Computed values

Cd2S2HBr in P2_1/m was studied in hybrid DFT (HSE06), where its computed E_g (direct) equals 2.96 eV and its computed band gap including spin-orbit coupling equals 2.91 eV.

Within hybrid DFT (HSE06), rutile ZnF2 in P4_2/mnm is found to have a computed E_g (direct) of 6.19 eV. When it is measured, the band gap is 7.0 eV.